{"compound": "CoIn2SnO6", "space_group": "R3", "system": "at 600 K", "method": "r²SCAN+U", "κL [W/(m K)]": 4.6, "lattice thermal conductivity κ_pure of isotopically pure material [W/(m K)]": 4.6, "lattice thermal conductivity at a grain size of 100 nm [W/(m K)]": 3.2, "phonon thermal diffusivity Dph [mm²/s]": 1.4, "heat capacity at constant volume (Cv) [MJ/(m³ K)]": 3.22, "heat-capacity-weighted anharmonic phonon linewidth as a percentage of frequency": 3.9}
{"compound": "samarium oxysulfide (Sm2O2S)", "space_group": "P-3m1", "system": "at 300 K", "method": "r2SCAN", "κL [W/(m K)]": 14, "lattice thermal conductivity κ_pure of isotopically pure material [W/(m K)]": 15, "lattice thermal conductivity at a grain size of 100 nm [W/(m K)]": 7.9, "phonon thermal diffusivity Dph [mm²/s]": 7.2, "heat capacity at constant volume (Cv) [MJ/(m³ K)]": 2.00, "heat-capacity-weighted anharmonic phonon linewidth as a percentage of frequency": 1.1}
{"compound": "CaMg2S3", "space_group": "P-3m1", "system": "at 600 K", "method": "r2SCAN", "a-axis lattice thermal conductivity [W/(m K)]": 3.9, "lattice thermal conductivity along the b axis [W/(m K)]": 3.9, "κ_lat (c axis) [W/(m K)]": 4.1}
{"compound": "Ga2AlVO6", "space_group": "C2/c", "system": "at 600 K", "method": "r²SCAN+U", "a-axis lattice thermal conductivity [W/(m K)]": 8.7, "lattice thermal conductivity along the b axis [W/(m K)]": 9.8, "κ_lat (c axis) [W/(m K)]": 12}
{"compound": "CdAlIO6", "space_group": "P-31c", "system": "at 600 K", "method": "r2SCAN", "a-axis lattice thermal conductivity [W/(m K)]": 4.8, "lattice thermal conductivity along the b axis [W/(m K)]": 4.8, "κ_lat (c axis) [W/(m K)]": 2.6}
{"compound": "MnCrO3", "space_group": "P-1", "system": "at 600 K", "method": "r²SCAN+U", "κL [W/(m K)]": 10, "lattice thermal conductivity κ_pure of isotopically pure material [W/(m K)]": 10, "lattice thermal conductivity at a grain size of 100 nm [W/(m K)]": 7.2, "phonon thermal diffusivity Dph [mm²/s]": 2.7, "heat capacity at constant volume (Cv) [MJ/(m³ K)]": 3.80, "heat-capacity-weighted anharmonic phonon linewidth as a percentage of frequency": 1.9}
{"compound": "NaHoS2", "space_group": "R-3m", "system": "at 600 K", "method": "r2SCAN", "κL [W/(m K)]": 2.0, "lattice thermal conductivity κ_pure of isotopically pure material [W/(m K)]": 2.0, "lattice thermal conductivity at a grain size of 100 nm [W/(m K)]": 1.6, "phonon thermal diffusivity Dph [mm²/s]": 1.1, "heat capacity at constant volume (Cv) [MJ/(m³ K)]": 1.82, "heat-capacity-weighted anharmonic phonon linewidth as a percentage of frequency": 5.0}
{"compound": "Lu2GeO5", "space_group": "Pnma", "system": "at 600 K", "method": "r2SCAN", "a-axis lattice thermal conductivity [W/(m K)]": 3.6, "lattice thermal conductivity along the b axis [W/(m K)]": 6.0, "κ_lat (c axis) [W/(m K)]": 3.8}
{"compound": "BaGa2B2O7", "space_group": "Cmcm", "system": "at 300 K", "method": "r2SCAN", "κL [W/(m K)]": 3.9, "lattice thermal conductivity κ_pure of isotopically pure material [W/(m K)]": 3.9, "lattice thermal conductivity at a grain size of 100 nm [W/(m K)]": 2.9, "phonon thermal diffusivity Dph [mm²/s]": 1.8, "heat capacity at constant volume (Cv) [MJ/(m³ K)]": 2.21, "heat-capacity-weighted anharmonic phonon linewidth as a percentage of frequency": 2.4}
{"compound": "ZnMnFe4O8", "space_group": "F-43m", "system": "at 600 K", "method": "r²SCAN+U", "κL [W/(m K)]": 8.1, "lattice thermal conductivity κ_pure of isotopically pure material [W/(m K)]": 8.1, "lattice thermal conductivity at a grain size of 100 nm [W/(m K)]": 4.9, "phonon thermal diffusivity Dph [mm²/s]": 2.3, "heat capacity at constant volume (Cv) [MJ/(m³ K)]": 3.54, "heat-capacity-weighted anharmonic phonon linewidth as a percentage of frequency": 4.3}
{"compound": "ScGa7N8", "space_group": "Cm", "system": "at 600 K", "method": "r2SCAN", "κL [W/(m K)]": 38, "lattice thermal conductivity κ_pure of isotopically pure material [W/(m K)]": 40, "lattice thermal conductivity at a grain size of 100 nm [W/(m K)]": 19, "phonon thermal diffusivity Dph [mm²/s]": 12, "heat capacity at constant volume (Cv) [MJ/(m³ K)]": 3.20, "heat-capacity-weighted anharmonic phonon linewidth as a percentage of frequency": 0.70}
{"compound": "NiGeSe3", "space_group": "C2/m", "system": "at 600 K", "method": "r²SCAN+rVV10", "a-axis lattice thermal conductivity [W/(m K)]": 0.51, "lattice thermal conductivity along the b axis [W/(m K)]": 9.1, "κ_lat (c axis) [W/(m K)]": 0.50}